Calculated properties

- SrMgPd in Pnma: optB88-vdW (remark: doubtful: it includes the strain energy of another functional's geometry) formation energy -0.62 eV/atom